Computed values

trigonal LaIrCoO<sub>6</sub> (lanthanum iridium cobalt oxide) (P312, trigonal), (11-20) surface, film 7.6 angstroms in thickness
functional: r2SCAN+rVV10
remark: doubtful: it includes the strain energy of another functional's geometry
surface energy: 1.53 J/m²

rhombohedral Cs1 La1 S1 Te1 (R3m, rhombohedral), (11-20) surface, film 11.2 angstroms in thickness
functional: HSE06
surface energy: 0.42 J/m²

cubic elemental iron (Fe) (Fm-3m, cubic), (111) surface, film 7.9 angstroms in thickness
functional: r2SCAN
remark: doubtful
surface energy: 2.42 J/m²
experiment: Fe (δ, Im-3m): mean surface energy = 1.91 J/m² (at melting point, in argon, zero creep)

hexagonal Mg<sub>2</sub>Ga intermetallic (P6<sub>3</sub>/mmc, hexagonal), (0001) surface, film 14.4 angstroms in thickness
functional: PET-OMAD-S (machine-learned potential)
surface energy: 0.55 J/m²

tetragonal Ta<sub>4</sub>Ir intermetallic (I4/m, tetragonal), (100) surface, film 3.6 angstroms in thickness
functional: r2SCAN
surface energy: 2.80 J/m²

ZrTiN (Pmn21), (100) surface, 6.3 Å film
functional: PBEsol
surface energy: 2.51 J/m²

monoclinic Li3 Ni2 O6 Sb1 (C2/m, monoclinic), (010) surface, film 13.4 angstroms in thickness
functional: SevenNet-0 (machine-learned potential)
surface energy: 1.02 J/m²

monoclinic Ba<sub>8</sub>Pt<sub>3</sub>Pd<sub>2</sub> intermetallic (C2/m, monoclinic), (110) surface, film 15.3 angstroms in thickness
functional: r2SCAN+rVV10+SOC
remark: doubtful: it includes the strain energy of another functional's geometry
surface energy: 0.54 J/m²

ScRhPtSn (I-4m2), (100) surface, 8.4 Å film
functional: HSE06
remark: doubtful: it includes the strain energy of another functional's geometry
surface energy: 1.54 J/m²

intermetallic SrHfIr₂Al (I-4m2, #119), (100) slab, film 17.0 angstroms in thickness
functional: PBEsol
surface energy: 1.51 J/m²

cubic MgZrRhIn intermetallic (F-43m, cubic), (110) surface, film 4.6 angstroms in thickness
functional: r2SCAN+SOC
surface energy: 1.37 J/m²

tetragonal SrRhGa intermetallic (P4/nmm, tetragonal), (100) surface, film 4.4 angstroms in thickness
functional: PET-MAD-S 1.6 (machine-learned potential)
surface energy: 0.97 J/m²

Ti3Ni2Si4 (C2/m), (001) surface, 20.4 Å film
functional: r2SCAN
surface energy: 1.68 J/m²

tetragonal Nb<sub>4</sub>CrN<sub>5</sub> (niobium chromium nitride) (I4/m, tetragonal), (001) surface, film 6.5 angstroms in thickness
functional: HSE06
remark: doubtful: it includes the strain energy of another functional's geometry
surface energy: 1.51 J/m²

HfTiSi2O8 (Immm), (001) surface, 9.6 Å film
functional: LDA
remark: doubtful: it includes the strain energy of another functional's geometry
surface energy: 1.57 J/m²

monoclinic Pd<sub>8</sub>Cu<sub>2</sub>In intermetallic (C2/m, monoclinic), (100) surface, film 19.8 angstroms in thickness
functional: PET-OMat-S (machine-learned potential)
surface energy: 1.52 J/m²

trigonal TaMo<sub>5</sub> intermetallic (P-3m1, trigonal), (11-20) surface, film 4.5 angstroms in thickness
functional: HSE06
remark: doubtful: it includes the strain energy of another functional's geometry
surface energy: 3.14 J/m²

orthorhombic Y<sub>2</sub>CuTe (yttrium copper telluride) (Cmcm, orthorhombic), (100) surface, film 8.1 angstroms in thickness
functional: PET-OMat-S (machine-learned potential)
surface energy: 0.85 J/m²

monoclinic IrCo<sub>7</sub>Ni<sub>2</sub> intermetallic (C2/m, monoclinic), (100) surface, film 12.5 angstroms in thickness
functional: HSE06
remark: doubtful: it includes the strain energy of another functional's geometry
surface energy: 2.12 J/m²

tetragonal Ru<sub>4</sub>PdSi<sub>5</sub> (ruthenium palladium silicide) (P4/mmm, tetragonal), (110) surface, film 8.3 angstroms in thickness
functional: PBEsol
surface energy: 1.59 J/m²

rhombohedral As1 La1 S1 Sr1 (R3m, rhombohedral), (11-20) surface, film 4.3 angstroms in thickness
functional: MACE-MPA-0+D3(BJ) (machine-learned potential)
surface energy: 0.97 J/m²

YH2Cl (P6/mmm), (11-20) surface, 11.4 Å film
functional: PBEsol
surface energy: 0.58 J/m²

tetragonal TaW<sub>4</sub>Ir<sub>5</sub> intermetallic (P4/mmm, tetragonal), (110) surface, film 3.9 angstroms in thickness
functional: PET-OMat-S (machine-learned potential)
surface energy: 2.99 J/m²

ScSe (P63/mmc), (11-20) surface, 3.7 Å film
functional: r2SCAN
remark: doubtful: it includes the strain energy of another functional's geometry
surface energy: 0.63 J/m²

orthorhombic ordered Ga<sub>0.5</sub>Al<sub>0.5</sub>As<sub>0.5</sub>Sb<sub>0.5</sub> (Pmm2, orthorhombic), (010) surface, film 10.5 angstroms in thickness
functional: PET-OMAD-S (machine-learned potential)
surface energy: 0.60 J/m²

rhombohedral lithium azide (LiN<sub>3</sub>) (R-3m, rhombohedral), (11-20) surface, film 9.7 angstroms in thickness
functional: PBEsol
surface energy: 0.16 J/m²

Sc4PdNi3 (R-3m), (10-10) surface, 3.9 Å film
functional: LDA
remark: doubtful: it includes the strain energy of another functional's geometry
surface energy: 1.89 J/m²

orthorhombic dimanganese boride (Mn<sub>2</sub>B) (Fddd, orthorhombic), (010) surface, film 3.5 angstroms in thickness
functional: r2SCAN
remark: doubtful: the reference from which the result counts may be unsound
surface energy: 2.15 J/m²

Co6Cu (C2/m), (001) surface, 22.0 Å film
functional: MACE-MPA-0 (machine-learned potential)
surface energy: 2.67 J/m²

monoclinic Cl1 Cs1 O2 Rb1 (Cm, monoclinic), (010) surface, film 9.7 angstroms in thickness
functional: LDA
remark: doubtful: it includes the strain energy of another functional's geometry
surface energy: 0.21 J/m²

SrAgCu2 (R3m), (11-20) surface, 4.3 Å film
functional: PBEsol
surface energy: 0.93 J/m²

orthorhombic Nb<sub>2</sub>B<sub>3</sub> (niobium boride) (Cmcm, orthorhombic), (001) surface, film 7.8 angstroms in thickness
functional: r2SCAN
surface energy: 3.12 J/m²